DFT results

Formula	Space group	System	Method	WF [eV]
intermetallic Hf2Au3	-	(110)-oriented film, approx. thickness 7 Å, Ag instead of the outermost Au	HSE06	4.41
ZrTaC2	P4/nmm	(100) surface, 8.0 Å film	r2SCAN+SOC	3.42